AgGe in Cmcm
functional: DFT (r2SCAN)
crystallographic density Dx: 8.235 g cm⁻³
mean nearest-neighbour (NN) spacing: 2.742 Å
unit cell dimension a: 2.975 Å
lattice constant b: 10.60 Å
c: 4.614 Å
⟨dNN⟩ (Ge site, 7-fold coordination): 2.864 Å

tetragonal TiIrGeSi in P4mm
functional: DFT-PBEsol
ρλ along the c-axis: 12.73 10⁻¹⁶ Ω m²

CdBr3 in C2
functional: hybrid DFT (HSE06)
theoretical band gap: 3.6 eV

rhombohedral ZnAl in R-3m
functional: DFT (r2SCAN)
remark: doubtful
average Fermi velocity: 11.91 10⁵ m/s